DFT results

Mg6SSe2Te3 (#6) by r2SCAN+D4 → mean electronic relative permittivity 4.627, long-wavelength refractive index (mean over directions) 2.151
Rb2SeCl4I2 (#87) by LDA → mean electronic relative permittivity 4.417, long-wavelength refractive index (mean over directions) 2.102, birefringence (extraordinary less ordinary index) 0.373
PbAgLiF6 (#149) by r2SCAN (remark: doubtful) → mean electronic relative permittivity 2.673, long-wavelength refractive index (mean over directions) 1.635
Y4Te3Se3S (#5) by r2SCAN → mean electronic relative permittivity 7.516, long-wavelength refractive index (mean over directions) 2.741
BiBa4Sb3O10 (#1) by r2SCAN → mean electronic relative permittivity 4.564, long-wavelength refractive index (mean over directions) 2.136
TiSi2C3 (P3m1) by PBEsol (remark: doubtful) → mean electronic relative permittivity 11.44, long-wavelength refractive index (mean over directions) 3.383
Ga2BP3 (#44) by PBEsol (remark: doubtful) → mean electronic relative permittivity 10.87, mean lattice thermal conductivity at 300 K 49.14 W/(m K), mean lattice thermal conductivity at 300 K with a single isotope of each element 51.91 W/(m K), long-wavelength refractive index (mean over directions) 3.298
Ti3HfSi2C6 (#156), +1.5% biaxial strain in the (0001) plane, other dimensions held by r2SCAN (remark: doubtful) → mean electronic relative permittivity 13.24, long-wavelength refractive index (mean over directions) 3.639
AgYCaSrSe4 (#10), +0.8% biaxial strain in the (001) plane by r2SCAN → mean electronic relative permittivity 6.071, long-wavelength refractive index (mean over directions) 2.464
CsKGeCl6 (F-43m) by PBEsol → mean electronic relative permittivity 3.018, long-wavelength refractive index (mean over directions) 1.737, birefringence (extraordinary less ordinary index) 0.000
Cd2Mg2S3Se (#8) by r2SCAN+D3(BJ) → mean electronic relative permittivity 4.639, long-wavelength refractive index (mean over directions) 2.154
AgLu3O6 (#2) by PBEsol (remark: doubtful) → mean electronic relative permittivity 6.468, long-wavelength refractive index (mean over directions) 2.543
ordered Mg0.2Cd0.8Te (#119) by PBEsol (remark: doubtful) → mean electronic relative permittivity 8.320, long-wavelength refractive index (mean over directions) 2.885
HfBa6O8 (#225) by LDA → mean electronic relative permittivity 3.966, long-wavelength refractive index (mean over directions) 1.992, birefringence (extraordinary less ordinary index) 0.000
MgCd5S4Se2 (#25) by PBEsol (remark: doubtful) → mean electronic relative permittivity 6.293, long-wavelength refractive index (mean over directions) 2.509
Li3H3ICl2Br3 (#8) by r2SCAN → mean electronic relative permittivity 2.687, long-wavelength refractive index (mean over directions) 1.639
RbNaTeBr6 (P312) by r2SCAN → mean electronic relative permittivity 3.187, long-wavelength refractive index (mean over directions) 1.785, birefringence (extraordinary less ordinary index) -0.087
Cd2RbBO3Br2 (#155) by r2SCAN → mean electronic relative permittivity 2.535, long-wavelength refractive index (mean over directions) 1.592, birefringence (extraordinary less ordinary index) 0.037
Ag2BeSiS4 (#121) by r2SCAN → mean electronic relative permittivity 5.847, long-wavelength refractive index (mean over directions) 2.418, birefringence (extraordinary less ordinary index) 0.195
Cd3Mg2SSe4 (#160) by r2SCAN+D3(BJ) → mean electronic relative permittivity 5.336, long-wavelength refractive index (mean over directions) 2.310
MgLi2GeSe4 (#82) by r2SCAN → mean electronic relative permittivity 4.801, long-wavelength refractive index (mean over directions) 2.191, birefringence (extraordinary less ordinary index) 0.073
Tl2HSBr (P4mm) by LDA (remark: doubtful: differences from other cells or methods may come from unequal k-meshes, smearings or other settings) → mean electronic relative permittivity 7.476
Ga2RbCsO4 (#82) by AM05 → mean electronic relative permittivity 3.377, long-wavelength refractive index (mean over directions) 1.838, birefringence (extraordinary less ordinary index) -0.022
GeZr2C3 (#156) by r2SCAN (remark: doubtful) → mean electronic relative permittivity 13.69, long-wavelength refractive index (mean over directions) 3.700